First-principles data

* Lu2MgS4 (Fd-3m): r²SCAN+rVV10 density 5.14 g/cm³, energy above competing phases -6 meV/atom, cohesive energy 5.49 eV/atom